First-principles data

Compound, Case, Theory, Remark, Result
SiC(100) (F-43m) covered by CrB(010), -, r2SCAN+rVV10, -, shortest nearest-neighbor distance across the interface 1.55 Å; interface dipole potential step ΔV -1.41 eV
Ti2O3(0001)/GaSb(111)A Schottky contact, -, r2SCAN+rVV10 with HSE06 band edges, this method failed a lab check: a barrier's change between two metals on one substrate, n-type Schottky barrier height 0.33 eV; p-type Schottky barrier height 0.28 eV
BaTiO3/Ca0.5Sr0.5ZrO3 heterostructure on a (001) Sr0.5Pb0.5Sn0.25Ti0.75O3 substrate, -, a dielectric-dependent hybrid + SOC, this method failed a lab check: barrier for electrons, band offset CBM(second layer) − CBM(first layer) 1.826 eV
"substitutional As at the SiO2/Si(110) interface, Si site, abrupt interface model", incorporated dose: 1.59x10^14 at/cm2, DFT-r2SCAN, a nearly equal site gives another shift; includes band bending; an idealized interface; this method failed its lab check, upward shift of the SiO2 band edges relative to silicon caused by the dopant -0.51 eV